Calculated properties

With r2SCAN + T-matrix and Boltzmann transport, we obtain for substitutional vanadium on the C site in zinc-blende CSi (charge +3, V relaxed off the site, like an interstitial beside a vacancy, no free-carrier scattering, 1e20 defects/cm³) (remark: this method missed its lab check on dopants that give free carriers; the defect's scattering is probably a little low; may not be converged in the phonon mesh) a lattice thermal conductivity κ_L at room temperature including only the force-constant perturbation of the defect of 192 W/mK.
With PBEsol (partly with r2SCAN force constants) + T-matrix and Boltzmann transport, we obtain for Zr on Al's site in alpha-Al2O3 (space group R-3c) (charge +1, no free-carrier scattering, 1e20 defects/cm³, averaged over directions) (remark: the same calculation in r2SCAN missed its lab check on dopants that give free carriers) a phonon thermal conductivity at room temperature with the defect's mass mismatch but unchanged force constants of 29.8 W/mK.
With r2SCAN + T-matrix and Boltzmann transport, we obtain for the O interstitial in 2H-AlN (neutral, 1e20 defects/cm³, averaged over directions) (remark: this method missed its lab check) a κ_lat at room temperature with defect-induced IFC changes alone (defect mass set to zero) of 219 W/mK.
Calculations on Mg on Si's site in zinc-blende GeSi (space group F-43m) (ordered model, charge -2, no free-carrier scattering, 1e20 defects/cm³) with HSE06 (partly with r2SCAN force constants) + T-matrix and Boltzmann transport (remark: the same calculation in r2SCAN missed its lab check on dopants that give free carriers; the change in the bonds probably reaches beyond the atoms calculated; the real, disordered material conducts heat much less well) yield a phonon thermal conductivity at room temperature with the defect's mass mismatch but unchanged force constants of 132 W/mK and a lattice thermal conductivity κ_L at room temperature including only the force-constant perturbation of the defect of 51.0 W/mK.
With HSE06 (partly with r2SCAN force constants) + T-matrix and Boltzmann transport, we obtain for an Ag substitutional in diamond cubic Si (charge +1, no free-carrier scattering) (remark: the same calculation in r2SCAN missed its lab check on dopants that give free carriers; may not be converged in the phonon mesh; rough, as it's largely extrapolated to long waves; rough, as its electronic state depends on the k-points; rough, as an atom is too loosely held to be harmonic; the force constants are rough) a k_L (300 K, defect conc. 1e21 cm⁻³) of 9.28 W/mK.
With HSE06 (partly with r2SCAN force constants) + T-matrix and Boltzmann transport, we obtain for substitutional Ge on the Ga site in zinc-blende AsGa (space group F-43m, cubic) (charge +1, no free-carrier scattering, 1e20 defects/cm³) (remark: the same calculation in r2SCAN missed its lab check on dopants that give free carriers) a phonon thermal conductivity at room temperature with the defect's mass mismatch but unchanged force constants of 46.1 W/mK.